Simulation summary

According to PBEsol, Ga randomly substituted for Ir in iridium (#225) (12.0 per 100 lattice sites) has a closest Ga···Ga contact of 2.72 Å, a smallest separation between any gallium atom and its nearest iridium neighbour of 2.61 Å and a closest Ir···Ir contact of 2.65 Å.